First-principles data

Crystal; Symmetry; System; Theory; Defect formation energy ΔHD,q (q = +1, EF = EV) [eV]; Defect formation energy ΔHD,q (q = 0, EF = EV) [eV]; Defect formation energy ΔHD,q (q = -1, EF = EV) [eV]
Ba2MgSi2O7 (dibarium magnesium disilicate); C2/c; aluminum-for-magnesium substitution (Al_Mg), defect formation energy minimized over growth conditions; r2SCAN with HSE06 band edges; -4.35; 1.35; 7.26